Calculated properties

Calculations on tetragonal MnAu2 (#139) with LDA yield a theoretical band gap of 0.00 eV.
Calculations on cubic Sr3SnS (#221) with vdW-DF2 yield a vL (polycrystal) of 3.907 km/s, a speed of sound (shear waves, polycrystal) of 2.305 km/s and a θD from the mean sound velocity of 226.0 K.
With MS2, we obtain for tetragonal MgSbAlTe4 (#82) (remark: doubtful: it includes the strain energy of another functional's geometry) an enthalpy of formation of -0.34 eV atom⁻¹.
With rev-vdW-DF2+SOC, we obtain for tetragonal Sc4WMn5 (#123) a magnetic moment of 0.51 μB per atom.